DFT results

With PET-OMat-S (machine-learned potential), we obtain for D022 NbAl3 [I4/mmm] (-1.5% uniaxial strain along [100], other dimensions held) an energy relative to the unstrained cell of 2.461 meV/atom and a uniaxial stress, positive in tension of -3.278 GPa. Calculations on 2H-SnS2 ([0001], [11-20] shear strain component = +1.2%) with PET-OMat-S+D3(BJ) (machine-learned potential) yield an energy relative to the unstrained cell of 0.083 meV/atom and a shear stress of 0.104 GPa. Calculations on Ba2MgIn3 [Cm] (+0.75% biaxial strain in the (001) plane) with SevenNet-l3i5 (machine-learned potential) yield an energy relative to the unstrained cell of 0.566 meV/atom and a mean in-plane stress, positive in tension of 0.360 GPa. With DFT-PBEsol, we obtain for brownmillerite-type Sr2In2O5 (uniaxial [100] strain of +1.6%) an energy relative to the unstrained cell of 1.243 meV/atom and a uniaxial stress, positive in tension of 1.622 GPa. With DFT-PBEsol, we obtain for YGaF6 [Fm-3m] ((001) in-plane biaxial strain of +2%) an energy relative to the unstrained cell of 9.945 meV/atom and a mean in-plane stress, positive in tension of 4.549 GPa. With MACE-MPA-0 (machine-learned potential), we obtain for LuCo2Ge2 [I4/mmm] (+3% uniaxial strain along [001]) an energy relative to the unstrained cell of 4.800 meV/atom and a uniaxial stress, positive in tension of 3.132 GPa. With DFT-r2SCAN, we obtain for K2Li4LaAcAs4 [C2/m] ((001) in-plane biaxial strain of -0.5%) an energy relative to the unstrained cell of 0.288 meV/atom and a mean in-plane stress, positive in tension of -0.365 GPa. With Stillinger-Weber (force field), we obtain for Cd2SSe [R3m] ((0001) in-plane biaxial strain of +3%) an energy relative to the unstrained cell of 17.55 meV/atom and a mean in-plane stress, positive in tension of 3.436 GPa. Calculations on ZrCoAs [F-43m] (under biaxial strain of +2.4% in the (001) plane, other dimensions fixed) with r2SCAN-L yield an energy relative to the unstrained cell of 19.34 meV/atom and a mean in-plane stress, positive in tension of 7.783 GPa. Calculations on bromellite (BeO) ((10-10) in-plane biaxial strain of -1%) with DFT-r2SCAN yield an energy relative to the unstrained cell of 2.451 meV/atom and a mean in-plane stress, positive in tension of -5.286 GPa. With MACE-MPA-0 (machine-learned potential), we obtain for MgNi2Al [P4/mmm] (uniaxial [110] strain of +1.5%) an energy relative to the unstrained cell of 1.185 meV/atom and a uniaxial stress, positive in tension of 1.956 GPa. With PET-OMat-S (machine-learned potential), we obtain for zinc-blende BeS [F-43m] (+1% biaxial strain in the (110) plane) an energy relative to the unstrained cell of 1.947 meV/atom and a mean in-plane stress, positive in tension of 2.098 GPa. With PET-MAD-S 1.6 (machine-learned potential), we obtain for LaCoPoO6 [P312] (+3% biaxial strain in the (0001) plane) an energy relative to the unstrained cell of 19.82 meV/atom and a mean in-plane stress, positive in tension of 7.489 GPa. Calculations on orthorhombic SiS2 (uniaxially strained by -2.25% along [010], zero transverse strain) with SevenNet-l3i5+D3(BJ) (machine-learned potential) yield an energy relative to the unstrained cell of 0.673 meV/atom and a uniaxial stress, positive in tension of -0.429 GPa. Calculations on InAl4P4Sb [R3m] (+3% uniaxial strain along [11-20]) with DFT-PBEsol yield an energy relative to the unstrained cell of 6.285 meV/atom and a uniaxial stress, positive in tension of 2.861 GPa. With DFT-r2SCAN, we obtain for YScAl2N4 [R3m] ((10-10) in-plane biaxial strain of -1.6%) an energy relative to the unstrained cell of 8.180 meV/atom and a mean in-plane stress, positive in tension of -7.662 GPa. With DFT-PBEsol, we obtain for Ga2AlB3N2P4 [Cm] ((001) in-plane biaxial strain of -0.75%) an energy relative to the unstrained cell of 1.294 meV/atom and a mean in-plane stress, positive in tension of -2.137 GPa. With DFT-r2SCAN, we obtain for In2AlN3 [P-3m1] ((0001) in-plane biaxial strain of -1.6%) an energy relative to the unstrained cell of 9.371 meV/atom and a mean in-plane stress, positive in tension of -8.288 GPa. With DFT-r2SCAN, we obtain for MgZnTe2 [Pmc2_1] ((100) in-plane biaxial strain of -2.4%) an energy relative to the unstrained cell of 8.363 meV/atom and a mean in-plane stress, positive in tension of -1.757 GPa. With DFT (LDA), we obtain for Sb4Se4TeS [P2/m] (-0.5% biaxial strain in the (001) plane) an energy relative to the unstrained cell of 0.386 meV/atom and a mean in-plane stress, positive in tension of -0.451 GPa. With MACE-MPA-0 (machine-learned potential), we obtain for BaIrPdO6 [P312] ((0001) in-plane biaxial strain of -0.8%) an energy relative to the unstrained cell of 1.049 meV/atom and a mean in-plane stress, positive in tension of -1.332 GPa. With Tersoff (force field), we obtain for Ge2Si [P-3m1] ((0001) in-plane biaxial strain of +0.75%) an energy relative to the unstrained cell of 1.471 meV/atom and a mean in-plane stress, positive in tension of 1.430 GPa. Calculations on Sn7Se5Te2 [R-3m] ([11-20], [0001] shear strain component = +4.5%) with HISS yield an energy relative to the unstrained cell of 8.789 meV/atom and a shear stress of 2.210 GPa. Calculations on ZrGeO4 [Cmmm] ((001) in-plane biaxial strain of -3%) with MACE-MPA-0 (machine-learned potential) yield an energy relative to the unstrained cell of 20.65 meV/atom and a mean in-plane stress, positive in tension of -9.837 GPa. Calculations on K5H4F [R-3m] ([0001], [11-20] shear strain component = +1.2%) with AM05 yield an energy relative to the unstrained cell of 0.122 meV/atom and a shear stress of 0.149 GPa. With mBEEF, we obtain for tetragonal rutile SnO2 ((110) in-plane biaxial strain of -3%) an energy relative to the unstrained cell of 46.76 meV/atom and a mean in-plane stress, positive in tension of -20.24 GPa. With r2SCAN+rVV10, we obtain for Cu2CdSnS2Se2 [C2] (under biaxial strain of +1.5% in the (001) plane, other dimensions fixed) an energy relative to the unstrained cell of 4.655 meV/atom and a mean in-plane stress, positive in tension of 2.142 GPa. Calculations on GaBr2I [P6_3/mmc] (under biaxial strain of -1.5% in the (11-20) plane, other dimensions fixed) with DFT-PBEsol yield an energy relative to the unstrained cell of 2.813 meV/atom and a mean in-plane stress, positive in tension of -0.803 GPa. Calculations on Rb2MgGeTe4 [I-42m] ((100) in-plane biaxial strain of -0.8%) with DFT (LDA) yield an energy relative to the unstrained cell of 0.654 meV/atom and a mean in-plane stress, positive in tension of -0.405 GPa. Calculations on Cu3TaS2Te2 [Cmm2] (uniaxial [010] strain of -3%) with DFT-r2SCAN yield an energy relative to the unstrained cell of 4.256 meV/atom and a uniaxial stress, positive in tension of -1.936 GPa. Calculations on brookite (TiO2) (uniaxial [001] strain of -0.8%) with DFT-r2SCAN yield an energy relative to the unstrained cell of 0.440 meV/atom and a uniaxial stress, positive in tension of -1.773 GPa. Calculations on Mn [R-3m] ((0001) in-plane biaxial strain of -1%) with MEAM (force field) yield an energy relative to the unstrained cell of 1.818 meV/atom and a mean in-plane stress, positive in tension of -2.450 GPa.